formula; symmetry; method; remark; energy of mixing from Ca4SiBr4 and Ca4SiI4 in the P-43m structure [meV/atom]
cubic Ca4SiI3Br; No. 215; DFT-LDA; doubtful: the cell and its end members may not have kept one structure; -6.961